Simulation summary

- clean (100) surface of TiN, reaction [C4H9S]* + Ru(EtCp)(NC4H4) → EtCp* + [C4H9S]Ru(NC4H4) (Ru(EtCp)(NC4H4) = (ethylcyclopentadienyl)(pyrrolyl)ruthenium) at a full inhibitor layer of butanethiol (bound by BuSH → C4H9S* + ½ H2; 5.6 per nm²), 1.78 nm² cell: optB88-vdW//r2SCAN+rVV10 (remark: not checked against measurements; from a constrained structure, not a true saddle; its electronic state is in doubt; the reference layer relaxed to a lower form) barrier height measured from the adsorbed state 8.66 eV